Simulation summary

Calculations on the reaction [C2H3O2]* + MoO2Cl2 → Cl* + [C2H3O2]MoO2Cl* at a full inhibitor layer of acetic acid (bound by AcOH + OH* → C2H3O2* + H2O; 5.7 per nm²), less one molecule per cell, on OH-covered wurtzite CoO(0001) (5.7 bridging OH/nm²) as a model for the native oxide on Co (surface cell area 1.40 nm², p = 10 Pa) with transition-state theory on optB88-vdW//r2SCAN+rVV10 (remark: not checked against measurements; from a constrained structure, not a true saddle; this method nearly closes the oxide's gap; with estimated vibrations) yield a log10 k_fwd (k_fwd in s⁻¹, adsorbed reactant) at 400 °C of 1.5. With RPBE//rev-vdW-DF2, we obtain for CH3NCH2 adsorbed on Si/Ti-terminated C54-TiSi2(131) (axes a < b < c) (remark: the same calculation in rev-vdW-DF2 missed its lab check on binding energies) an adsorption free energy in the harmonic approximation at 200 °C and 10 Pa of 0.17 eV, an adsorption free energy in the harmonic approximation at 300 °C and 10 Pa of 0.45 eV and an adsorption free energy in the harmonic approximation at 400 °C and 10 Pa of 0.73 eV. Calculations on thermal ALD of TaSi2 on Si-terminated TaSi2(10-12) from TaF5, then SiH2I2 (doses: 10 Pa for 2 s then 100 Pa for 10 s, with 5 s purges) with a mean-field microkinetic model on r2SCAN+rVV10//rev-vdW-DF2 (worse than guessing on published processes) (remark: this model missed its lab check; some by-products' volatility is assumed; self-limited growth) yield a net Si gain per ALD cycle at a substrate temperature of 200 °C of 2.3 atoms/nm² and a net Ta gain per ALD cycle at a substrate temperature of 200 °C of 1.2 atoms/nm². With DD-PBE0, we obtain for O vacancy in amorphous In–Ga–O with a cation ratio In:Ga of 1:5 (site-averaged, EF at the CBM, relative to ½O2) (remark: a learned potential made the glass; not checked against measurements) an energy required to form the defect in charge state +2 of 5.31 eV and an energy required to form the defect in charge state 0 of 3.95 eV. With PBEsol (partly with r2SCAN force constants) + T-matrix and Boltzmann transport, we obtain for a titanium substitutional on boron (Ti_B) in cubic boron arsenide [F-43m] (neutral charge state, 1 unpaired electron, off-site Ti, resembling a vacancy–interstitial pair, defect concentration 1 × 10²⁰ cm⁻³) (remark: the same calculation in r2SCAN missed its lab check; leaves out scattering by the defect's spin or reorientation; rough, as its electronic state depends on the k-points; sensitive to a small gap between the defect's levels) an average phonon-defect scattering rate at 1.5 THz due to force-constant changes only of 5.2 ns⁻¹, an average phonon-defect scattering rate at 2 THz due to force-constant changes only of 67 ns⁻¹, an average phonon-defect scattering rate at 3 THz due to force-constant changes only of 150 ns⁻¹, an average phonon-defect scattering rate at 4 THz due to force-constant changes only of 130 ns⁻¹, an average phonon-defect scattering rate at 6 THz due to force-constant changes only of 150 ns⁻¹ and an average phonon-defect scattering rate at 8 THz due to force-constant changes only of 100 ns⁻¹. With DD-RSH-CAM, we obtain for a rhenium substitutional on silicon (Re_Si) in β-silicon nitride (remark: a further charge may be stable) a most positive thermodynamically stable charge state of 2 e. With RPBE//r2SCAN+rVV10, we obtain for the etch step (*Si)2Si(OH)2 + H2O(g) + H2O(g) → (*Si)Si(OH)3 + *SiH + H2O(g) (H2O breaking the Si-Si back bond, with a second H2O as the proton's relay; once the site has reacted with 1 H2O) on dimer-reconstructed Si(100)-(2×1) surface with each dimer atom capped by one H (cell area 1.18 nm²) (remark: r2SCAN+rVV10 missed its lab check on barriers) an intrinsic barrier from the adsorbed state of 1.80 eV, a transition-state energy relative to the separated reactants of 1.38 eV and a reverse activation barrier relative to the adsorbed products of 1.59 eV. With r2SCAN+rVV10 with HSE06 band edges, we obtain for a manganese substitutional on indium (Mn_In) in ZB indium phosphide (growth conditions chosen to minimise the dopant's formation energy, chemical potentials of -1.05 eV (Mn) and -0.48 eV (In) referenced to the elements) (remark: not checked against measurements) a formation energy in the 0 charge state with the Fermi level at the valence band maximum of 1.41 eV, a formation energy in the -1 charge state with the Fermi level at the valence band maximum of 1.67 eV and a defect formation energy at mid-gap of 0.96 eV.